First-principles data

* silicon impurity at the (11-23)[1-100] symmetric tilt boundary in hexagonal close-packed ruthenium, substitutional at a Ru site 1.7 Å from the GB plane, one solute per 0.83 nm²: r2SCAN meta-GGA (remark: this method missed its lab check) E_seg relative to a substitutional site in bulk Ru (negative if bound) -0.85 eV